Computed values

At the dielectric-dependent range-separated hybrid r2SCAN level, Pt/arsenene (adatom on a free-standing β-phase monolayer) (remark: the same atoms are lower as another defect; such values missed their lab check) shows an acceptor ionization energy (-1/0) of 2.17 eV, a (-1/0) acceptor level below the conduction band of 0.91 eV and a (0/-1) transition level referenced to vacuum of -4.12 eV. At the G0W0@r2SCAN + r2SCAN relaxation energies level, Gd at the Si position (Gd_{Si}) in α-quartz silica (remark: an unsure finite-size correction; the carriers may be the host's own; a charge may not be stable; the host's gap may be too narrow; the carriers probably lie mostly on the host's atoms; not converged with the cell's size; not checked against measurements; 4f levels left out) shows a (+1/+2) double donor level above the valence band of 0.56 eV. At the hybrid DFT (HSE06) level, the vacancy–Sc complex (V_{N}–Sc_{Ga}) in wurtzite gallium nitride (P6₃mc) (spin state with total moment 1 μB for defect charge 0 and 2 μB for defect charge -1) (remark: the spin is unsure) shows an acceptor ionization energy (-1/0) of 3.10 eV and a (-1/0) acceptor level below the conduction band of 0.11 eV. According to DFT (r2SCAN), Fe on Si's site in 4H-SiC (P63mc) (in its lowest form at each charge) (remark: the spin is unsure; not checked against measurements) has a (0/+1) donor level above the valence band of 0.47 eV, a pressure coefficient of the energy separation from the VBM up to the (+1/0) level of 7 meV/GPa and a shift per unit pressure of the (+1/0) trap depth measured from the conduction band edge, E_C − E_T of -5 meV/GPa. At the HISS level, a vacancy of Ge in zinc-blende SiGe (F-43m) (an ordered alloy, net spin 0 μB at charge 0 and 1 μB at charge -1) (remark: the same atoms are lower as another defect; the spin is unsure; this method missed its lab check) shows an acceptor ionization energy (-1/0) of 0.66 eV and a (-1/0) acceptor level below the conduction band of 0.69 eV. According to DFT (r2SCAN), F in an interstitial position (Fᵢ) in IGZO (P2/m) (cation-ordered structure, lowest-energy configuration for each charge state) (remark: the same atoms are lower as another defect; one charge would lose its carrier to a band; not checked against measurements) has a (0/+1) donor level above the valence band of -0.12 eV, a pressure coefficient of the energy separation from the VBM up to the (+1/0) level of -3 meV/GPa and a shift per unit pressure of the (+1/0) trap depth measured from the conduction band edge, E_C − E_T of 22 meV/GPa. At the r2SCAN with HSE06 band edges level, Pt on Ga's site in CuAu-ordered GaAlAs2 (P-4m2) (an ordered alloy) (remark: spin-orbit coupling matters here, and is left out; less sure for a partly filled d or f shell) shows a (0/+1) donor level above the valence band of 0.45 eV, a donor ionization energy (0/+1) of 1.40 eV, an acceptor ionization energy (-1/0) of 0.88 eV, a (-1/0) acceptor level below the conduction band of 0.96 eV, a (-2/-1) double acceptor level above the valence band of 1.52 eV and a (-2/-1) double acceptor level below the conduction band of 0.32 eV. According to hybrid DFT (HSE06), Ta at the Al position (Ta_{Al}) in ordered Ga₀.₁₂₅Al₀.₈₇₅N (Cm) (chemically ordered alloy, 4b site, 4 N neighbors, mean bond length 1.89 Å) (remark: spin-orbit coupling matters here, and is left out; less sure for a partly filled d or f shell; the host's gap may be too narrow) has a (+1/+2) double donor level above the valence band of 3.29 eV, a (+1/+2) double donor level below the conduction band of 1.94 eV, a (0/+1) donor level above the valence band of 4.00 eV and a donor ionization energy (0/+1) of 1.23 eV.